Simulation summary

formula & case & theory & remark & dissociation energy at 0 K [eV] \\
\hline
gas-phase unimolecular decomposition of the SnF$_2$Br cation to SnF$_2$ + Br⁺ & - & ωB97M-V//ωB97X-D3(BJ) & not checked against measurements & 3.41 \\
gas-phase elimination of atomic bromine from AlBr$_3$(C$_2$H$_4$)⁺ yielding AlBr$_2$(C$_2$H$_4$)⁺ & - & ωB97M-V//ωB97X-D3(BJ) & not checked against measurements & 1.02 \\
the gas-phase dissociation AsFCl⁺ → AsF + Cl⁺ & - & ωB97M-V//ωB97X-D3(BJ) & not checked against measurements & 7.53 \\
gas-phase dissociation Ir(C5Me5)(CO)⁺ → Ir(CO)⁺ + C5Me5 & - & ωB97M-V//ωB97X-D3(BJ) & not checked against measurements & 5.56 \\
gas-phase dissociation Si(OMe)3(OAc)⁺ → Si(OMe)2(OAc) + OCH3⁺ (rearranged) & - & ωB97M-V//ωB97X-D3(BJ) & not checked against measurements & 2.80 \\
gas-phase reaction BH$_2$(NCO)⁻ → BH(NCO) + H⁻ & - & ωB97M-V//ωB97X-D3(BJ) & not checked against measurements & 3.83 \\
dissociation of isolated InF⁻ to the In⁻ + F limit & - & ωB97M-V//ωB97X-D3(BJ) & not checked against measurements; an atom's spin-orbit lowering may be too small & 5.30 \\
gas-phase dissociation TiMeCl3⁺ → TiCl3⁺ + CH3 & - & ωB97M-V//ωB97X-D3(BJ) & not checked against measurements & 1.32 \\
gas-phase reaction SiHClBrI⁻ → SiHClBr + I⁻ & - & ωB97M-V//ωB97X-D3(BJ) & not checked against measurements & 1.23 \\
the gas-phase dissociation ScHEt2⁺ → ScHEt⁺ + C2H5 & - & ωB97M-V//ωB97X-D3(BJ) & not checked against measurements & 1.13 \\
gas-phase dissociation c-C5F8⁻ → C5F7 (SMILES F[C]1C(F)=C(F)C(F)(F)C1(F)F) + F⁻ & parent molecule: octafluorocyclopentene & ωB97M-V//ωB97X-D3(BJ) & not checked against measurements & 2.06 \\
the gas-phase dissociation BMe2(OH)⁺ → BMe2 + OH⁺ & - & ωB97M-V//ωB97X-D3(BJ) & not checked against measurements & 9.51 \\
the gas-phase dissociation MgCp(NHMe)⁺ → Mg(NHMe)⁺ + Cp & - & ωB97M-V//ωB97X-D3(BJ) & not checked against measurements & 3.22 \\
gas-phase dissociation TiF4(NH3)⁻ → TiF3(NH3)⁻ (as loosely held pieces) + F & - & ωB97M-V//ωB97X-D3(BJ) & not checked against measurements; a ground state's spin is unsure; spin-contaminated & 6.27 \\
the gas-phase dissociation InMe(OMe)⁺ → InMe + OCH3⁺ (rearranged) & - & ωB97M-V//ωB97X-D3(BJ) & not checked against measurements & 2.40 \\
gas-phase dissociation CuCp(SMe2)⁻ (in loosely held pieces) → Cu(SMe2)⁻ (as loosely held pieces) + Cp & - & ωB97M-V//ωB97X-D3(BJ) & not checked against measurements; a ground state's spin is unsure & 2.66 \\